Calculated properties

We ran RPBE on a single Mo adatom on Ga-substituted Ru(0001) (Ga in 1/4 of the top layer) (remark: not checked against measurements; the added element's arrangement is assumed) and found that its ΔE$_{hop}$, easy direction is 1.165 eV.
When a single Ru adatom on one layer of pseudomorphic Mo on W(110) is calculated with RPBE (remark: not checked against measurements; the added element's arrangement is assumed), the ΔE$_{hop}$, easy direction is 0.690 eV.